Calculated properties

According to r2SCAN on HSE06 geometries, an Ir interstitial in beta-Si₃N₄ (charge +1, spin 1, about S6 symmetry, nucleus: N with 3 Si at 1.76 Å and 1 Ir at 2.46 Å, 2.46 Å from the atom with the most spin, mean of 6 alike) has a ¹⁴N quadrupole coupling constant e²qQ/h of -1.10 MHz and a net spin within the atom's Voronoi cell of 0.074 electrons.
According to HSE06 ΔSCF, an O atom (bonded to 3 Hf at 2.03 to 2.27 Å; 4.6 Å from the defect's centre; 3.3 Å into the amorphous HfO2 from the interface) at an O vacancy with added H (charge +1; 1.7 Å into the amorphous HfO2 from the interface) in a stack of HfO₂ film on the Si(001) substrate (remark: atoms' shifts narrowly missed their lab check; one small model of the interface; atoms move off their sites; the passivant doesn't stay bonded at the defect) has an O 1s BE shift vs. the same atom without the defect of 0.37 eV.
According to PBEsol on r2SCAN geometries, a recoiling B atom in BN (hexagonal BN structure, bonded to 3 N, 192-atom cell at 0 K, at r2SCAN+rVV10's lattice, kicked along [1 -0.49 -0.51 -0.02], 31° from pointing at a bonded neighbour, on a line that passes 0.1 Å from the B atom 2.5 Å ahead, one trajectory after a recoil of 67.5 eV) (remark: not checked against measurements) has an excess potential energy ΔE_pot over the pristine lattice at the trajectory's highest-energy snapshot of 47.36 eV.
At the r2SCAN+rVV10 level, SiMe3(NMe2) adsorbed on bare 4H-SiC(11-20) (coverage 0.93 per nm², intact) (remark: this method missed its lab check; at best metastable, as a reacted form is lower in r2SCAN+rVV10) shows an adsorbate binding energy Eb (more negative = stronger binding) of -1.78 eV.